We ran DFT (PBEsol) on rock-salt AgBr and found that its electron effective mass is 0.18 m0. In the lab, AgBr (Fm-3m) shows an electron mass of 0.288 m_e (rocksalt, polaron mass, cyclotron resonance).